{"formula": "UZnCsTe3", "sg": "Cmcm", "xc": "r2SCAN+rVV10", "normalized first moment of the occupied U 5f projected density of states about the VBM [eV]": -0.32, "Te 5s orbital occupancy per atom": 1.7, "normalized first moment of the occupied Te 5s projected density of states about the VBM [eV]": -11.72, "Te 5p orbital occupancy per atom": 4.7, "normalized first moment of the occupied Te 5p projected density of states about the VBM [eV]": -3.07}
{"formula": "SnNaRbF6", "sg": "P-31c", "xc": "HSE06 hybrid DFT", "computed band gap [eV]": 7.94}
{"formula": "ScCoRuSn", "sg": "F-43m", "xc": "r2SCAN meta-GGA", "compression modulus [GPa]": 143}
{"formula": "IrNi2Zr", "sg": "P4/mmm", "xc": "r2SCAN meta-GGA", "electronic DOS at the Fermi energy [per eV per atom]": 0.68}
{"formula": "Bi2Ag3Pd4", "sg": "P-3m1", "xc": "r2SCAN meta-GGA", "volume [Å3/atom]": 18.1}
{"formula": "Mn2N", "sg": "P4_2/mnm", "xc": "r2SCAN with spin–orbit coupling", "MCA constant [MJ/m³]": -0.28, "magnetic anisotropy energy (MAE) [meV per magnetic atom]": -0.030}
{"formula": "CsRb2GaAs2", "sg": "Ibam", "xc": "r2SCAN+rVV10", "hole effective mass along the a axis [m_e]": 1.1, "mh* along c [m_e]": 1.4, "b-axis hole effective mass [m_e]": 4.5}
{"formula": "Y3SbSe2", "sg": "Immm", "xc": "r2SCAN+rVV10", "heat of formation [eV atom⁻¹]": -1.83}
{"formula": "Y6InAl", "sg": "P4/mmm", "xc": "r2SCAN meta-GGA", "worst-axis ρ0λ [×10⁻¹⁶ Ω m²]": 27.5, "transport spin polarisation [%]": -2}
{"formula": "CuCa2O3", "sg": "Immm", "xc": "r2SCAN meta-GGA", "magnetic transition temperature from mean-field theory (MFT) [K]": 490, "θCW [K]": -376, "spin-wave bandwidth [meV]": 486, "maximum magnon velocity v_max [km s⁻¹]": 280}
{"formula": "PuBaNa2Br8", "sg": "P2/m", "xc": "r2SCAN+rVV10 shifted to the HSE06 gap", "computed absorption onset energy minus bandgap [eV]": 0.32, "absorption threshold for vertical transitions at α = 10 μm⁻¹ [eV]": 3.94, "direct absorption coefficient at 589 nm [per μm]": 3.1, "limiting efficiency of a 0.5-micrometre-thick solar cell based on the direct absorption spectrum [%]": 20.4}
{"formula": "IrFe4MnSi2", "sg": "P-4m2", "xc": "r2SCAN meta-GGA", "shear modulus [GPa]": 63.9, "elastic modulus [GPa]": 173, "Poisson's ratio": 0.35, "density [g/cm³]": 9.24, "bulk modulus B [GPa]": 195, "Ranganathan–Ostoja-Starzewski anisotropy index": 5.7}
{"formula": "TcCsH2F8", "sg": "P-1", "xc": "r2SCAN meta-GGA", "average on-site plus induced spin moment μs per Tc [μB]": 2}
{"formula": "Au8Cu2Hf", "sg": "C2/m", "xc": "r2SCAN meta-GGA", "Re(ε) at 633 nm": -10, "imaginary part of the dielectric constant at a wavelength of 633 nm": 22}
{"formula": "RbCmS2", "sg": "P6_3/mmc", "xc": "r2SCAN+rVV10", "rubidium electric field gradient (Vzz) [×10²¹ V/m²]": -6.55, "EFG asymmetry (Rb)": 0.00, "abs(CQ) for Rb [MHz]": 21.1, "highest nuclear quadrupole resonance frequency of rubidium [MHz]": 10.6, "sulfur electric field gradient (Vzz) [×10²¹ V/m²]": -0.078, "EFG asymmetry (S)": 0.35}
{"formula": "Au6PdCa2", "sg": "P-3m1", "xc": "r2SCAN meta-GGA", "average Ca Bader charge [e]": 1.47, "average Pd Bader charge [e]": -0.34, "average Au Bader charge [e]": -0.43}
{"formula": "Sc4CuAg", "sg": "F-43m", "xc": "r2SCAN meta-GGA", "heat of formation [eV atom⁻¹]": -0.20}
{"formula": "Hf7Bi", "sg": "I4/mmm", "xc": "r2SCAN meta-GGA", "average interband ε₂ between 800 and 2500 nm": 44}
{"formula": "Ru3B", "sg": "Cmcm", "xc": "r2SCAN meta-GGA", "imaginary dielectric function ε2 (interband only) at 0.5 eV": 116, "imaginary dielectric function ε2 (interband only) at 0.75 eV": 93, "imaginary dielectric function ε2 (interband only) at 1 eV": 72, "imaginary dielectric function ε2 (interband only) at 1.25 eV": 67, "imaginary dielectric function ε2 (interband only) at 1.5 eV": 48, "imaginary dielectric function ε2 (interband only) at 2 eV": 32}
{"formula": "C8H12Br2N5ORe", "sg": "P-1", "xc": "r2SCAN+rVV10", "Re 5d orbital occupancy per atom": 5.2, "normalized first moment of the occupied Re 5d projected density of states about the VBM [eV]": -3.19, "C 2p orbital occupancy per atom": 2.7, "normalized first moment of the occupied C 2p projected density of states about the VBM [eV]": -6.61, "O 2p orbital occupancy per atom": 4.1, "normalized first moment of the occupied O 2p projected density of states about the VBM [eV]": -6.17}
{"formula": "ZnKAs", "sg": "P-6m2", "xc": "r2SCAN+rVV10", "average K Bader charge [e]": 0.77, "average Zn Bader charge [e]": 0.35, "average As Bader charge [e]": -1.12}
{"formula": "Gd2Si2O7", "sg": "P4_12_12", "xc": "HSE06 hybrid DFT", "computed Eg^dir [eV]": 6.74}
{"formula": "Sn16Rh4Ba3", "sg": "I4/mmm", "xc": "r2SCAN meta-GGA", "computed band gap [eV]": 0.00}
{"formula": "CaRaCl4", "sg": "P2/c", "xc": "r2SCAN+rVV10", "mean Bader atomic volume of radium [Å^3]": 30.2, "mean Bader atomic volume of calcium [Å^3]": 13.7, "mean Bader atomic volume of chlorine [Å^3]": 34.9}